BaSrZrTiO6 (#216) by DFT-PBEsol => elastic-constant Debye temperature TD 583.8 K
AlIn2Ga3Sb6 (#157) by DFT-PBEsol (remark: doubtful: the k-mesh, or the interpolation on it, may be too coarse) => elastic-constant Debye temperature TD 217.9 K
ordered Zn0.75Cd0.25S (#215) by DFT-PBEsol => elastic-constant Debye temperature TD 309.1 K
Mo2Si3C5 (Imm2) by PET-MAD-S 1.6 (machine-learned potential) => elastic-constant Debye temperature TD 599.5 K
ordered NaBr0.5Cl0.5 (#123) by DFT-PBEsol => elastic-constant Debye temperature TD 253.6 K
K4SnI6 (#55) by PET-OMat-S+D3(BJ) (machine-learned potential) => elastic-constant Debye temperature TD 126.4 K
Ga5P4As (Cm) by MACE-MPA-0+D3(BJ) (machine-learned potential) => elastic-constant Debye temperature TD 372.0 K
Hf3Rh3SiGe2 (#174) by PET-MAD-S 1.6 (machine-learned potential) => elastic-constant Debye temperature TD 349.4 K
YSbO4 (#13) by MACE-MPA-0+D3(BJ) (machine-learned potential) => elastic-constant Debye temperature TD 479.2 K
SnPbSi4C3Ge3 (Cm) by PET-OMat-S (machine-learned potential) => elastic-constant Debye temperature TD 319.5 K
Ti3NbC4 (Pm-3m) by MACE-MPA-0 (machine-learned potential) => elastic-constant Debye temperature TD 901.0 K
Ru4CuAg3 (#166) by PET-OMAD-S (machine-learned potential) => elastic-constant Debye temperature TD 332.0 K